At the r²SCAN+rVV10 level, Li2InSn (P4/mmm) shows a share of sunlight that a flat surface absorbs of 15 %, a plasmonic quality −ε1/ε2 at 633 nm of 2.04, a reflectance at 633 nm of 86 %, a transmittance of daylight through a film 10 nm thick of 26 % and a contrast of the reflectance between polarisations at 633 nm of 9 points. According to DFT-r2SCAN, monoclinic Ag44 O15 (P2/m) has a share of sunlight that a flat surface absorbs of 60 %, a transmittance of daylight through a film 200 nm thick of 0.0 %, a ratio of the second-greatest to the greatest of the three principal plasma energies of 0.68, a reflectance at 555 nm of 38 %, a plasmonic quality −ε1/ε2 at 555 nm of 0.00 and a contrast of the reflectance between polarisations at 555 nm of 2 points. According to r²SCAN+rVV10, tetragonal Ba1 Bi2 Zn1 (I4/mmm) has a share of sunlight that a flat surface absorbs of 51 %, a plasmonic quality −ε1/ε2 at 532 nm of 0.00, a reflectance at 532 nm of 41 %, a transmittance of daylight through a film 10 nm thick of 34 % and a contrast of the reflectance between polarisations at 532 nm of 3 points. At the DFT-r2SCAN level, tetragonal In5 Li1 Na1 (P4/mmm) shows a share of sunlight that a flat surface absorbs of 16 %, a plasmonic quality −ε1/ε2 at 250 nm of 2.01, a reflectance at 250 nm of 71 %, a transmittance of daylight through a film 10 nm thick of 20 %, a contrast of the reflectance between polarisations at 250 nm of 4 points and a ratio of the second-greatest to the greatest of the three principal plasma energies of 0.93. According to DFT-r2SCAN, orthorhombic Ag1 Pt1 Y2 (Pmc21) has a share of sunlight that a flat surface absorbs of 41 %, a plasmonic quality −ε1/ε2 at 633 nm of 0.37, a reflectance at 633 nm of 54 % and a transmittance of daylight through a film 10 nm thick of 39 %. At the DFT-r2SCAN level, tetragonal Pd2 Sr3 (P4/mbm) shows a share of sunlight that a flat surface absorbs of 46 %, a plasmonic quality −ε1/ε2 at 633 nm of 0.25, a reflectance at 633 nm of 50 %, a transmittance of daylight through a film 10 nm thick of 36 %, a contrast of the reflectance between polarisations at 633 nm of 16 points and a ratio of the second-greatest to the greatest of the three principal plasma energies of 0.82. According to DFT-r2SCAN, cubic Ba1 Pb3 Zn1 (Pm-3m) has a share of sunlight that a flat surface absorbs of 30 %, a plasmonic quality −ε1/ε2 at 532 nm of 0.71, a reflectance at 532 nm of 65 %, a transmittance of daylight through a film 10 nm thick of 25 % and a contrast of the reflectance between polarisations at 532 nm of 0 points. According to DFT-r2SCAN, trigonal Ge3 Li2 Zn1 (P3m1) has a share of sunlight that a flat surface absorbs of 53 %, a plasmonic quality −ε1/ε2 at 300 nm of 0.49, a reflectance at 300 nm of 64 %, a transmittance of daylight through a film 10 nm thick of 15 % and a contrast of the reflectance between polarisations at 300 nm of 6 points. At the r²SCAN+rVV10 level, trigonal Ga1 In1 S1 (P-3m1) shows a share of sunlight that a flat surface absorbs of 40 %, a plasmonic quality −ε1/ε2 at 633 nm of 0.53, a reflectance at 633 nm of 62 %, a transmittance of daylight through a film 10 nm thick of 51 %, a contrast of the reflectance between polarisations at 633 nm of 24 points and a ratio of the second-greatest to the greatest of the three principal plasma energies of 1. At the r²SCAN+rVV10 level, CaPtBi (Pnma) shows a share of sunlight that a flat surface absorbs of 51 % and a ratio of the second-greatest to the greatest of the three principal plasma energies of 0.80. At the DFT-r2SCAN level, CaNiGa2 (Cmcm) shows a share of sunlight that a flat surface absorbs of 33 %, a plasmonic quality −ε1/ε2 at 633 nm of 0.71, a reflectance at 633 nm of 66 %, a transmittance of daylight through a film 10 nm thick of 30 %, a contrast of the reflectance between polarisations at 633 nm of 14 points and a mean ε2 of the transitions between bands from 800 to 2500 nm of 36.1. According to DFT-r2SCAN, tetragonal K1 P2 Rh2 (I4/mmm) has a share of sunlight that a flat surface absorbs of 61 %, a plasmonic quality −ε1/ε2 at 633 nm of 0.00 and a reflectance at 633 nm of 32 %. According to DFT-r2SCAN, orthorhombic Hf1 P2 (Pnma) has a share of sunlight that a flat surface absorbs of 51 %, a plasmonic quality −ε1/ε2 at 450 nm of 0.00, a reflectance at 450 nm of 50 % and a contrast of the reflectance between polarisations at 450 nm of 2 points. At the r²SCAN+rVV10 level, tetragonal As8 Cd7 Li11 Sn2 (P-4m2) shows a share of sunlight that a flat surface absorbs of 65 %, a plasmonic quality −ε1/ε2 at 1550 nm of 0.00, a reflectance at 1550 nm of 48 %, a transmittance of daylight through a film 10 nm thick of 53 %, a contrast of the reflectance between polarisations at 1550 nm of 33 points and a ratio of the second-greatest to the greatest of the three principal plasma energies of 1. According to DFT-r2SCAN, hexagonal Nb3 S4 (P63/m) has a share of sunlight that a flat surface absorbs of 58 %, a transmittance of daylight through a film 200 nm thick of 0.0 % and a ratio of the second-greatest to the greatest of the three principal plasma energies of 0.32. At the DFT-r2SCAN level, orthorhombic Ca1 Pd1 Sr1 (Pnma) shows a share of sunlight that a flat surface absorbs of 40 %, a plasmonic quality −ε1/ε2 at 633 nm of 0.92, a reflectance at 633 nm of 64 % and a transmittance of daylight through a film 10 nm thick of 48 %.